Calculated properties

HfTa2Te6 (C2/m) was studied in r2SCAN+rVV10, where its E_form equals -0.6 eV per atom.

cubic Ag8H (Fm-3m) (ISPIN = 1) was studied in r²SCAN, where its E_form equals 0.1 eV per atom.

orthorhombic ZnY3C3 (Pmma) was studied in r2SCAN+D4, where its E_form equals -0.4 eV per atom.

Within r²SCAN, orthorhombic Ti3HfN2 (Amm2) is found to have an E_form of -1.4 eV per atom.

monoclinic Co2P5O16 (P2/c) was studied in HSE, where its E_form equals -1.9 eV per atom.

La3Au4In7 (C2/m) was studied in r²SCAN, where its E_form equals -0.7 eV per atom.

Experiment gives SiO2 (low-temperature quartz, P3121) a formation enthalpy of -911.5 kJ/mol (298 K). moganite (SiO2) was studied in r²SCAN, where its E_form equals -3.0 eV per atom.

tetragonal Sn4RhMg (I4/mcm) was studied in r2SCAN+rVV10, where its E_form equals -0.2 eV per atom.

Within HSE, orthorhombic TaTiTbO6 (Pmn21) is found to have an E_form of -3.3 eV per atom.

trigonal RuInBa2O6 (P-3m1) was studied in r²SCAN, where its E_form equals -2.2 eV per atom.

langasite-type SnGa5La3O14 was studied in r²SCAN, where its E_form equals -2.6 eV per atom.

Within GGA-PBEsol, hexagonal HgLa3 (P63/mmc) is found to have an E_form of -0.2 eV per atom.

monoclinic GdAgNa2Br6 (C2) was studied in r2SCAN+rVV10, where its E_form equals -1.6 eV per atom.

hexagonal Al3Ag2Ba (P6/mmm) was studied in r²SCAN, where its E_form equals -0.3 eV per atom.

rhombohedral Sb4Te3 (R-3m) was studied in r2SCAN+rVV10, where its E_form equals -0.1 eV per atom.

Within r²SCAN, Fe14InSn (P4/mmm) is found to have an E_form of 0.1 eV per atom.

Within r²SCAN, Li5InSe4 (P21/m) is found to have an E_form of -1.2 eV per atom.

trigonal In2NbTi3N2 (P3m1) was studied in r²SCAN, where its E_form equals -1.1 eV per atom.

monoclinic Sn5S6 (C2/m) was studied in r2SCAN+rVV10, where its E_form equals -0.4 eV per atom.

Within r2SCANh, tetragonal La32PN31 (P4mm) is found to have an E_form of -1.5 eV per atom.

Within r²SCAN, PuMgRhIn3 (Pmma) is found to have an E_form of -0.5 eV per atom.

In2Ga4O9 (C2/m) was studied in GGA-PBEsol, where its E_form equals -1.8 eV per atom.

Within r2SCAN+U, Mg7CoMo16O32 (I-42m) is found to have an E_form of -2.2 eV per atom.

monoclinic V2Bi4O11 (P21/c) was studied in r²SCAN, where its E_form equals -1.9 eV per atom.